Computed values

| compound | functional | remark | formation energy (against CH4(g) and H2(g)) [eV] |
|---|---|---|---|
| cyclic C(CHCH<sub>3</sub>)CHCHCHCHCH adsorbed on the Ru(0001) surface | optB88-vdW//rev-vdW-DF2 | the same calculation in rev-vdW-DF2 missed its lab check | 5.05 |